r2SCAN+U run on tetragonal InO (indium monoxide) (space group I4/mmm) finished: theoretical density = 5.96 g/cc
r²SCAN run on KBaCu2Ti2S6 (space group Amm2) finished: theoretical density = 4.06 g/cc, signed distance to the hull of all other phases (positive above) = 47 meV/atom, cohesive energy Ec = 4.58 eV/atom, total density of states (TDOS) at EF = 0.37 per eV per atom
r2SCAN+rVV10 run on tetragonal Ga2GeS (space group I-42d) finished: theoretical density = 4.65 g/cc, signed distance to the hull of all other phases (positive above) = 14 meV/atom, cohesive energy Ec = 3.67 eV/atom
r2SCAN+U run on rhombohedral KMoO2 (space group R-3m) finished: theoretical density = 5.03 g/cc